formula	symmetry	system	theory	remark	result
Hf4ZrRh	P4/mmm	Y substituting for Hf (12-fold site), 25% Y	PBEsol	-	N(E) within ~0.4 eV of E_F 1.236 states/eV per atom
La5Pd2Ga	Fmmm	neutral La vacancy (14-fold site), calculated in a cell of 32 atoms	r²SCAN	-	N(E) within ~0.4 eV of E_F 1.025 states/eV per atom
LaAgCuZn3	P-6m2	neutral Zn vacancy, calculated in a cell of 36 atoms	optB88-vdW	-	N(E) within ~0.4 eV of E_F 0.488 states/eV per atom
MoCu5	P4/mmm	-	PBEsol	doubtful	N(E) within ~0.4 eV of E_F 0.472 states/eV per atom
CaAgCu4	I-4m2	-	vdW-DF2	-	N(E) within ~0.4 eV of E_F 0.401 states/eV per atom
MnIr3Al2	P4/mmm	Pb replacing Al, sublattice concentration 1/8	v2-sregTM	-	N(E) within ~0.4 eV of E_F 0.361 states/eV per atom; DOS spin polarization near E_F 1.83 %; total magnetization of the cell 0.118 Bohr magnetons; maximum local spin moment 3.771 Bohr magnetons
Mg6AlO8	Fm-3m	neutral O vacancy (5-fold site), calculated in a cell of 60 atoms	PBEsol	-	N(E) within ~0.4 eV of E_F 0.487 states/eV per atom
TiV2Mn	Immm	neutral Mn vacancy, calculated in a cell of 36 atoms	LDA	-	N(E) within ~0.4 eV of E_F 1.094 states/eV per atom
AuAgIn	I4mm	neutral Ag vacancy, calculated in a cell of 27 atoms	HSE03	-	N(E) within ~0.4 eV of E_F 0.302 states/eV per atom
Mg8LaAg4	I4/mmm	-	r²SCAN	-	N(E) within ~0.4 eV of E_F 0.500 states/eV per atom
TiCu2	Fd-3m	-	LDA	-	N(E) within ~0.4 eV of E_F 1.205 states/eV per atom; DOS spin polarization near E_F 32.63 %; maximum local spin moment 1.204 Bohr magnetons
SrMg11Ni	P-1	neutral Ni interstitial, 26-atom cell	r²SCAN	-	N(E) within ~0.4 eV of E_F 0.462 states/eV per atom
L12 Au3Cu	-	Hf replacing Au, sublattice concentration 1/24	r2SCAN+D3(BJ)-ATM	-	N(E) within ~0.4 eV of E_F 0.332 states/eV per atom
L1₂-ordered Pt3Ag	-	Ca replacing Ag, sublattice concentration 1/8	HSE06	-	N(E) within ~0.4 eV of E_F 0.632 states/eV per atom
Co2ZrSi2	I4/mmm	-	LDA+SOC	-	N(E) within ~0.4 eV of E_F 0.604 states/eV per atom
SrZr2Pt2	I4/mmm	neutral Zr interstitial, 25-atom cell	PBEsol	doubtful: the average over energy may be far from the value at the Fermi level itself, and can even change the other way	N(E) within ~0.4 eV of E_F 0.648 states/eV per atom
Fe6Pt2PdNi	P4mm	-	v2-sregTM	-	N(E) within ~0.4 eV of E_F 0.774 states/eV per atom; DOS spin polarization near E_F -53.89 %; maximum local spin moment 3.053 Bohr magnetons
HfCoSi	Pnma	Bi substituting for Co, 1 in 8	optB88-vdW	-	N(E) within ~0.4 eV of E_F 0.606 states/eV per atom
Zr2Pt3Se10	P-3m1	-	TM	-	N(E) within ~0.4 eV of E_F 0.161 states/eV per atom
BaSn2Ge2	I4/mmm	-	r2SCAN+SOC	-	N(E) within ~0.4 eV of E_F 0.356 states/eV per atom
MoN	P3m1	In replacing Mo, sublattice concentration 1/18	r2SCAN-L	-	N(E) within ~0.4 eV of E_F 0.567 states/eV per atom
Sr3Zn8Ga3	C2/m	-	vdW-DF3-opt1	-	N(E) within ~0.4 eV of E_F 0.422 states/eV per atom
Zr2TiSn	P4/mmm	Hf replacing Zr, sublattice concentration 1/16	r²SCAN	-	N(E) within ~0.4 eV of E_F 1.194 states/eV per atom
CaSi3	I4/mmm	-	HSE12	-	N(E) within ~0.4 eV of E_F 0.262 states/eV per atom